Simulation summary

Task: estimate the HSEsol result for SrHg3Ga in I4mm (-0.75% uniaxial strain along [100]).
Answer: electronic density of states near the Fermi level (within about 0.2 eV) 0.356 states/eV per atom, E_strained − E_unstrained 0.348 meV per atom and σ (uniaxial, tension positive) -0.517 GPa

Task: estimate the TM result for CaInSeS in R3m (on the lattice of CaYSeS).
Answer: electronic density of states near the Fermi level (within about 0.2 eV) 0.714 states/eV per atom and mean magnitude of the group velocity on the Fermi surface 2.281 10⁵ m/s

Q: What does DFT-HSE06 give for Ti3Si5 in P-62m (on the lattice of Sc3Si5)?
A: The electronic density of states near the Fermi level (within about 0.2 eV) is 0.575 states/eV per atom.

Task: estimate the DFT (LDA) result for MgSi2 in R-3m.
Answer: electronic density of states near the Fermi level (within about 0.2 eV) 0.265 states/eV per atom and mean magnitude of the group velocity on the Fermi surface 8.145 10⁵ m/s

Q: What does r2SCAN-L give for ZrNbGaC in P-6m2, hexagonal?
A: The electronic density of states near the Fermi level (within about 0.2 eV) is 0.347 states/eV per atom.

Q: What does DFT-HSE06 give for Zr3PdZn2 in P4/mmm, tetragonal?
A: The electronic density of states near the Fermi level (within about 0.2 eV) is 0.717 states/eV per atom.

Task: estimate the DFT-HSE06 result for Ti2ZnSb3 in P-4m2.
Answer: electronic density of states near the Fermi level (within about 0.2 eV) 0.447 states/eV per atom

Task: estimate the HISS result for alpha′-Ag3In in Pm-3m.
Answer: electronic density of states near the Fermi level (within about 0.2 eV) 0.233 states/eV per atom and mean magnitude of the group velocity on the Fermi surface 14.95 10⁵ m/s

Task: estimate the DFT (LDA) result for ordered Ta0.2Nb0.8 in R-3m, rhombohedral (constrained to the TaMo4 lattice).
Answer: electronic density of states near the Fermi level (within about 0.2 eV) 1.302 states/eV per atom

Task: estimate the DFT-PBEsol result for HfMoP in P-62m, hexagonal (constrained to the HfTiP lattice).
Answer: electronic density of states near the Fermi level (within about 0.2 eV) 0.436 states/eV per atom

Task: estimate the HSEsol result for Hf2CN in Pnnm, orthorhombic.
Answer: electronic density of states near the Fermi level (within about 0.2 eV) 0.193 states/eV per atom

Q: What does HISS+SOC give for ordered HfCuSiAs0.5P0.5 in P4mm, tetragonal?
A: The electronic density of states near the Fermi level (within about 0.2 eV) is 0.095 states/eV per atom.